DFT (r2SCAN) gives a Ga atom (bonded to 5 O at 1.83 to 2.06 Å) in a-InGaZnO4 (cooling rate 3 K/ps) (defect-free, melt-quenched sample 4) (remark: such values missed their lab check; a learned potential made the glass) a quadrupole coupling C_Q of ⁷¹Ga of 20.9 MHz and a field-gradient asymmetry η of 0.33. LAK on r2SCAN geometries gives a Ga atom (bonded to 4 O; to 5 O without the defect; 2.20 Å from the defect) at an O vacancy holding one H (charge -1; as H on metal; the missing O was bonded to 3 Ga and 1 Zn; nearest metals Ga at 2.0 Å, Ga at 2.2 Å, Ga at 2.4 Å, Zn at 2.4 Å and Ga at 3.0 Å) in In-Ga-Zn oxide (amorphous, 1:3:2 metal atomic ratio) (remark: such values missed their lab check; a learned potential made the glass; it may ionize in a larger cell; metals trap two of the electrons, and in HSE06 such forms are almost never as stable as charge +1; includes a lasting rearrangement of the glass) a quadrupole coupling C_Q of ⁷¹Ga of 15.2 MHz. DFT (r2SCAN) gives a Ga atom (bonded to 4 O at 1.81 to 1.91 Å) in In-Ga-Zn oxide (amorphous, 2:1:1 metal atomic ratio) (defect-free, melt-quenched sample 2) (remark: such values missed their lab check; a learned potential made the glass) a quadrupole coupling C_Q of ⁷¹Ga of -22.7 MHz and a field-gradient asymmetry η of 0.64. HSE06 on r2SCAN geometries predicts that a Ga atom (bonded to 5 O; 3.40 Å from the defect) at interstitial H (charge +1; as a hydroxyl; nearest metals Ga at 2.4 Å, Ga at 2.5 Å, Ga at 2.7 Å, Ga at 3.1 Å and Ga at 3.3 Å) in glassy Ga2O3 (remark: such values missed their lab check; a learned potential made the glass; includes a lasting rearrangement of the glass) has a quadrupole coupling C_Q of ⁷¹Ga of 18.2 MHz. HSE06 on r2SCAN geometries predicts that a Ga atom (bonded to 4 O; 3.95 Å from the defect) at interstitial H (charge -1; as H on metal; nearest metals In at 1.7 Å, Ga at 2.9 Å, In at 3.0 Å, In at 3.4 Å and In at 3.4 Å) in amorphous In-Ga-Zn oxide (In:Ga:Zn = 3:1:2) (remark: such values missed their lab check; a learned potential made the glass; usually not the lowest form at this charge) has a quadrupole coupling C_Q of ⁷¹Ga of -19.3 MHz. DFT (r2SCAN) predicts that a Ga atom (bonded to 5 O at 1.85 to 2.10 Å) in amorphous In-Ga-Zn oxide (In:Ga:Zn = 1:2:1) (defect-free, quenched sample 2) (remark: such values missed their lab check; a learned potential made the glass) has a quadrupole coupling C_Q of ⁷¹Ga of -21.4 MHz and a field-gradient asymmetry η of 0.80. DFT (r2SCAN) predicts that a Ga atom (bonded to 4 O; 3.86 Å from the defect) at interstitial H (charge -1; as H on metal; nearest metals Ga at 1.8 Å, Zn at 1.9 Å, In at 2.0 Å, Ga at 3.3 Å and Zn at 3.7 Å) in In-Ga-Zn oxide (amorphous, 2:2:1 metal atomic ratio) (remark: such values missed their lab check; a learned potential made the glass; usually not the lowest form at this charge) has a quadrupole coupling C_Q of ⁷¹Ga of 17.9 MHz and a field-gradient asymmetry η of 0.22. DFT (r2SCAN) gives a Ga atom (bonded to 5 O; 3.11 Å from the defect) at an O vacancy holding one H (charge +1; as H on metal; the missing O was bonded to 3 Ga; nearest metals Ga at 2.0 Å, Ga at 2.4 Å, Ga at 2.5 Å, Ga at 3.1 Å and Zn at 3.5 Å) in amorphous GaZnO_x (Ga/Zn = 5/1) (remark: such values missed their lab check; a learned potential made the glass) a quadrupole coupling C_Q of ⁷¹Ga of -20.4 MHz and a field-gradient asymmetry η of 0.64. DFT (r2SCAN) gives a Ga atom (bonded to 5 O; to 6 O without the defect; 3.89 Å from the defect) at an O vacancy (charge 0; the missing O was bonded to 2 In and 2 Ga; nearest metals In at 2.0 Å, In at 2.0 Å, Ga at 2.1 Å, Ga at 2.5 Å and Ga at 3.1 Å) in amorphous In-Ga oxide (In:Ga = 1:5) (remark: such values missed their lab check; a learned potential made the glass) a quadrupole coupling C_Q of ⁷¹Ga of 10.8 MHz and a field-gradient asymmetry η of 0.62. DFT (r2SCAN) predicts that a Ga atom (bonded to 4 O; 3.17 Å from the defect) at interstitial H (charge +1; as a hydroxyl; nearest metals Ga at 2.4 Å, In at 2.6 Å, In at 2.9 Å, Zn at 3.0 Å and Ga at 3.1 Å) in amorphous In-Ga-Zn oxide (In:Ga:Zn = 2:3:1) (remark: such values missed their lab check; a learned potential made the glass; includes a lasting rearrangement of the glass) has a quadrupole coupling C_Q of ⁷¹Ga of 21.2 MHz and a field-gradient asymmetry η of 0.39. HSE06 on r2SCAN geometries predicts that a Ga atom (bonded to 4 O; 2.60 Å from the defect) at an O vacancy (charge +2; the missing O was bonded to 2 In and 1 Ga; nearest metals In at 2.1 Å, In at 2.4 Å, Ga at 2.6 Å, Ga at 3.6 Å and In at 3.7 Å) in amorphous In-Ga oxide (In:Ga = 1:1) (remark: such values missed their lab check; a learned potential made the glass; includes a lasting rearrangement of the glass) has a quadrupole coupling C_Q of ⁷¹Ga of 21.7 MHz. HSE06 on r2SCAN geometries predicts that a Ga atom (bonded to 4 O; 3.71 Å from the defect) at interstitial H (charge -1; as a hydroxyl; nearest metals Ga at 2.6 Å, In at 2.7 Å, In at 2.8 Å, In at 2.9 Å and Zn at 2.9 Å) in amorphous In-Ga-Zn oxide (In:Ga:Zn = 1:4:1) (remark: such values missed their lab check; a learned potential made the glass; metals trap two of the electrons, and in HSE06 such forms are almost never as stable as charge +1; includes a lasting rearrangement of the glass) has a quadrupole coupling C_Q of ⁷¹Ga of -18.2 MHz. LAK on r2SCAN geometries predicts that a Ga atom (bonded to 4 O; 3.39 Å from the defect) at an O vacancy (charge 0; the missing O was bonded to 3 Ga; nearest metals Ga at 1.6 Å, Ga at 1.7 Å, Ga at 2.4 Å, Ga at 2.8 Å and Zn at 3.1 Å) in amorphous Ga-Zn oxide (Ga:Zn = 2:1) (remark: such values missed their lab check; a learned potential made the glass; includes a lasting rearrangement of the glass) has a quadrupole coupling C_Q of ⁷¹Ga of 16.4 MHz.